Simulation summary

- Sc4In3N7 [R3m, no. 160]: DFT (PBEsol) theoretical band gap 0.76 eV
- TaTiRu2Co2 [Imm2, no. 44], biaxially strained by -4.5% in the (010) plane: DFT (PBEsol) density of states within about 0.2 eV of the Fermi level 1.204 states/eV per atom, energy relative to the unstrained cell 80.05 meV/atom, mean in-plane stress, positive in tension -21.87 GPa